First-principles data

* AuSb2P (Cm): r²SCAN CIELAB lightness L* 85, a* (CIELAB colour) 2, b* -2, CIELAB chroma C* 2
* triclinic Ba2BiIrO6 (P-1): r²SCAN band gap pressure coefficient 1.0 meV/GPa, theoretical volume deformation potential of the band gap aV -0.14 eV, theoretical hydrostatic deformation potential of the lowest direct gap (dE/d ln V) 0.11 eV, logarithmic derivative of the magnetic moment with respect to volume 0.28, modulus of hydrostatic compression 137 GPa